DFT results

Task: estimate the HSEsol result for Cd1 Ni2 Sc3 in P4/mmm.
Answer: frequency of the lowest Γ-point optical mode (negative values denote imaginary frequencies) 81.44 1/cm

Task: estimate the MACE-MPA-0 (machine-learned potential) result for Sc5Ag4Al in P4/mmm.
Answer: frequency of the lowest Γ-point optical mode (negative values denote imaginary frequencies) 54.21 1/cm

Q: What does PET-OMat-S (machine-learned potential) give for Al1 Cu2 Ni2 Ti3 in Pmm2?
A: The frequency of the lowest Γ-point optical mode (negative values denote imaginary frequencies) is 49.04 1/cm.

Task: estimate the PBEsol result for NbNi6Ge6 in P6/mmm.
Answer: frequency of the lowest Γ-point optical mode (negative values denote imaginary frequencies) -41.39 1/cm